Simulation summary

[DFT (r2SCAN)] hexagonal Mn3Mo2Si (space group P6_3/mmc, no. 194): density = 8.22 g/cm³, energy above competing phases = 47 meV/atom, cohesive energy = 4.42 eV/atom, states at Fermi level = 0.75 per eV per atom
[r2SCAN+U] polar corundum GaFeO3: density = 5.81 g/cm³; vs measured: GaFeO3 (orthorhombic, Pna21): density 5.53 g/cm³ (single crystal, X-ray density, Ga(2-x)Fe(x)O3 with x near 1, X-ray diffraction)
[DFT (r2SCAN)] triclinic Al7C (space group P-1, no. 2): density = 2.76 g/cm³, energy above competing phases = 78 meV/atom, cohesive energy = 4.08 eV/atom, states at Fermi level = 0.28 per eV per atom
[DFT (r2SCAN)] tetragonal Cu2LaSi2 (space group I4/mmm, no. 139): density = 6.28 g/cm³, energy above competing phases = -60 meV/atom, cohesive energy = 4.83 eV/atom, states at Fermi level = 0.28 per eV per atom